PET-MAD (a learned potential) predicts that the carbon jump from O-site NH via Si⁴⁺ to O, around site 5 (Si-O-Si bond angles 131° and 146°) in model A of the Si(001)/SiO2 interface has a reaction energy of the hop of 0.670 eV and an activation energy for migration of 1.43 eV.

r2SCAN (CP2K, relaxed) predicts that the silicon diffusion step along Si³⁺–O–Si⁴⁺ at a -3.0% strained SiO2/Si(110) interface (model D, crossing no. 7, Si–O–Si bond angle of 127°) has a reaction energy of the hop of -0.564 eV and an activation energy for migration of 0 eV.